Simulation summary

| crystal | space group | system | functional | remark | result |
|---|---|---|---|---|---|
| bare buckled-dimer Si(100)-p(2×2) surface | - | band of the antisymmetric C-H stretch of CH3 bonded to Si (6 modes per cell) at the reacting site after the step SiMe3(NMe2) → SiMe3* + NMe2*, A_cell = 1.2 nm² | rev-vdW-DF2 | the product may have lower forms | intensity-weighted harmonic frequency ΣI_iω_i/ΣI_i 2998 cm^-1 |
| quartz (SiO2) | P3_221 | hafnium–hydrogen defect pair (Hf_Si–H_i), charge -1, C1 symmetry, local vibrational mode: the 3rd highest of 4, in a phonon gap | RPBE at r2SCAN's lattice | its lab check passed, but had no case like this | harmonic vibrational frequency (72-site supercell, single k-point) 969 cm^-1 |
| ferroelectric orthorhombic HfO2 | - | carbon–hydrogen defect pair (C_O–H_i), charge -1, at a 4-fold site of O, C1 symmetry, local vibrational mode: the 3rd highest of 3 | RPBE at r2SCAN's lattice | its lab check passed, but had no case like this; may lie within the host's longitudinal optical band | ω_harm 800 cm^-1 |
| bare β-Si3N4(0001) | - | band of the umbrella of CH3 bonded to N (4 modes per cell) at the reacting site after the step Hf(NEtMe)4 → Hf(NEtMe)3* + NEtMe*, 1.5 nm² cell | rev-vdW-DF2 | such values missed their lab check in r2SCAN+rVV10; the product may have lower forms | intensity-weighted harmonic frequency ΣI_iω_i/ΣI_i 1387 cm^-1 |